We ran PBEsol on Sb substituting for Te (next to 4 Hg) in Hg2ZnTe3 in I-4m2 (1 in 15) and found that its substitutional energy is 1.0 eV.
When substitutional Ge on the Al site (Ge_Al) (5-fold site) in Al6CoLa in P4/mmm, No. 123 (1 in 24) is calculated with PET-OMAD-S (machine-learned potential), the substitutional energy is -0.9 eV.
We ran PBEsol on substitutional Sb on the Si site (Sb_Si) in α-iron disilicide (1 in 36) and found that its substitutional energy is 2.3 eV.
When substitutional W on the Ti site (W_Ti) in Ti2ZrH4 in Fd-3m, No. 227 (1 in 16) is calculated with PET-OMat-S+D3(BJ) (machine-learned potential), the substitutional energy is 1.2 eV.
We ran r2SCAN on Be substituting for Pt in L10 CoPt in P4/mmm (1 in 16) and found that its substitutional energy is 0.3 eV.
We ran HSE06+D3(BJ) on substitutional Te on the S site (Te_S) in Pt2SnSSe5 in P3m1, No. 156 (1 in 4) and found that its substitutional energy is 0.0 eV.
When substitutional Bi on the Po site (Bi_Po) (6-fold site) in RaPo3 in P4/mbm, No. 127 (1 in 24) is calculated with N12 (remark: doubtful: it includes the strain energy of another functional's geometry), the substitutional energy is 0.8 eV.
We ran r2SCAN+SOC on Sn substituting for Zn (14-fold site) in NbCu2Zn3 in P4/mmm (1 in 12) (remark: doubtful: it includes the strain energy of another functional's geometry) and found that its substitutional energy is 0.6 eV.
When substitutional As on the Te site (As_Te) (site 1 of 2) in InSbTe2 in R3m, No. 160 (1 in 14) is calculated with PBEsol (remark: doubtful), the substitutional energy is 0.4 eV.
We ran r2SCAN on substitutional Mn on the Mg site (Mn_Mg) (next to 12 Mg) in BiCuMg14 in P-6m2, No. 187 (1 in 28) and found that its substitutional energy is 0.2 eV.
When substitutional Sn on the Bi site (Sn_Bi) in Y4GeBiSe2 in P2/m, No. 10 (1 in 4) is calculated with LDA (remark: doubtful: it includes the strain energy of another functional's geometry), the substitutional energy is 0.5 eV.
When substitutional Mo on the Hf site (Mo_Hf) in SnPdHf in P6_3mc, No. 186 (1 in 12) is calculated with rMS-RPBEl (remark: doubtful: it includes the strain energy of another functional's geometry), the substitutional energy is 2.6 eV.